DFT results

According to rMS-RPBEl, FeSnPb (Ima2) (spins alternating (100) planes) has a net magnetic moment of 0.0 μB per atom.
According to AK13, C17H22B10 (P-1) (at 1.5 GPa) (remark: doubtful) has a hole mass (harmonic mean over directions) of 5.447 m_e.